DFT results

formula; space group; theory; result
monoclinic Sr6SeS5; C2/m; hybrid DFT (HSE06); "computed smallest direct gap 3.79 eV; computed band gap in the presence of spin-orbit coupling 3.29 eV"
Rh4Zn3Ge; R-3m; DFT (r2SCAN); average volume per atom 13.3 A^3/atom